First-principles data

When a TaV₂Mo₂C₃(1 1 2) slab (I4/mmm, No. 139) is calculated with PBEsol, the WF is 3.82 eV. We ran r2SCAN+rVV10 on an Y₂Rh₃AuZn₂(1 1 2) slab (P4/mmm, No. 123) and found that its WF is 3.34 eV. We ran r2SCAN on a TiFeCoSi(2 1 0) slab (F4̄3m, No. 216) and found that its WF is 4.09 eV. When the (130) surface of Nb4As3 (Cmcm) is calculated with r2SCAN, the WF is 3.85 eV. We ran r2SCAN on the (112) surface of FeNiSi (Pnma) and found that its WF is 4.76 eV. We ran r2SCAN on the (10-14) surface of CaC2 (R-3m) and found that its WF is 2.38 eV. When a LiPt₂Al(2 1 3) slab (I4/mmm, No. 139) is calculated with r2SCAN, the WF is 4.22 eV. When the (10-10) surface of WOs9 (P63/mmc) is calculated with r2SCAN, the WF is 4.97 eV. We ran r2SCAN on a CaMnFeNbN₄(1 0 2) slab (P4̄2₁m, No. 113) and found that its WF is 3.88 eV. We ran PBEsol on an YFeCuGe₂(1 0 2̄) slab (P2₁/m, No. 11) and found that its WF is 4.38 eV. We ran r2SCAN on a NiPd₂Zn(1 0 1) slab (I4/mmm, No. 139) and found that its WF is 4.49 eV. When a Fe₆SiB(1 0 0) slab (P2₁/m, No. 11) is calculated with r2SCAN, the WF is 4.31 eV. We ran r2SCAN on the (131) surface of Ba3Sn4Ge2 (C2/m) and found that its WF is 3.33 eV. We ran r2SCAN on an ordered CoAs₀.₅P₀.₅(1 0 1̄) slab (P2₁/m, No. 11) and found that its WF is 5.31 eV. We ran r2SCAN on a FeNiIr₂(1 1 1) slab (I4̄m2, No. 119) and found that its WF is 4.92 eV. When a CaCo₄N₄(1 0 0) slab (I4/m, No. 87) is calculated with r2SCAN, the WF is 5.03 eV. When the (110) surface of Ni2FeGa (Fm-3m) is calculated with r2SCAN, the WF is 4.82 eV. We ran r2SCAN on an Y₂CrZrO₆(1 1 2) slab (P2₁/c, No. 14) and found that its WF is 3.49 eV. We ran r2SCAN on a Cr₆GaGe(2 0 1) slab (Pm3̄, No. 200) and found that its WF is 4.52 eV. We ran r2SCAN on a ScTi₂C₂N(1 1 0) slab (I4/mmm, No. 139) and found that its WF is 4.08 eV. We ran PBEsol on a SrFeAlTiN₂(1 0 1) slab (P2₁/m, No. 11) and found that its WF is 2.11 eV. When a Heusler Rh₂MnSi(1 1 0) slab is calculated with r2SCAN+rVV10, the WF is 4.79 eV. We ran r2SCAN on a Pt₂Al₃Si(1 0 0) slab (P4/nmm, No. 129) and found that its WF is 4.64 eV. We ran r2SCAN on a BaPd₆TiSe₂S₆(022̄1) slab (R3̄, No. 148) and found that its WF is 4.44 eV.